Crystal  Symmetry  System  Method  Remark  Result
Zr4TaC5  I4/m  -  MS0  -  density of states N(E) averaged over approximately EF ± 0.2 eV 0.183 states/eV per atom
Ni3S (nickel sulfide)  C2/m  under +5.4% shear between [010] and [100]  r2SCAN meta-GGA  -  density of states N(E) averaged over approximately EF ± 0.2 eV 0.920 states/eV per atom; E_strained − E_unstrained 5.871 meV per atom; shear stress component 2.973 GPa
SbBS  R-3m  in the unit cell of SbBSe  HSE06 hybrid DFT  -  density of states N(E) averaged over approximately EF ± 0.2 eV 0.105 states/eV per atom
Ni2CuAl intermetallic  P4/mmm  -  HISS  -  density of states N(E) averaged over approximately EF ± 0.2 eV 0.163 states/eV per atom; mean carrier speed at the Fermi energy 7.209 10⁵ m/s; arithmetic mean of the Voigt and Reuss shear moduli 76.07 GPa; VRH Young's modulus 200.1 GPa; elastic modulus C11 264.6 GPa; elastic modulus C12 102.0 GPa
RhSn2  Fm-3m  -  GGA-PBEsol  -  density of states N(E) averaged over approximately EF ± 0.2 eV 0.400 states/eV per atom; mean carrier speed at the Fermi energy 8.087 10⁵ m/s; arithmetic mean of the Voigt and Reuss shear moduli 34.00 GPa; VRH Young's modulus 92.82 GPa; elastic modulus C11 164.3 GPa; elastic modulus C12 89.97 GPa
Nb2Ni2Zn3 intermetallic  C2/m  uniaxial strain ε = +2% along [010]  WC  -  density of states N(E) averaged over approximately EF ± 0.2 eV 0.646 states/eV per atom
lanthanum antimonide  P4/mmm  -  HSE06 hybrid DFT  doubtful  density of states N(E) averaged over approximately EF ± 0.2 eV 0.447 states/eV per atom; mean carrier speed at the Fermi energy 2.760 10⁵ m/s
PdNiSi (palladium nickel silicide)  P4/nmm  in the unit cell of PdNiGe  r2SCAN meta-GGA  -  density of states N(E) averaged over approximately EF ± 0.2 eV 0.151 states/eV per atom